In the lab, unstrained ZnS (12R, R3m) shows a = 3.82, c = 37.44 Å. In the lab, unstrained ZnS (phase not stated) shows a density of 4.04 g/cm³.
Task: estimate the HSE06 hybrid DFT result for zinc sulfide [R3m, no. 160] ((0001) in-plane biaxial strain of +3%).
Answer: cell parameter a 3.950 Å, cell length c 36.97 Å, density ρ 3.887 g cm⁻³, mean NN distance 2.358 Å, min. S–1NN distance 2.356 Å and largest S–ligand distance in the first coordination shell 2.394 Å